Calculated properties

According to HSE06+BSE, YCd₂SbO₆ [R3, no. 146] (strained +2.25% in shear between [0001] and [112̄0]) has a refractive index at 589 nm with excitons of 2.083.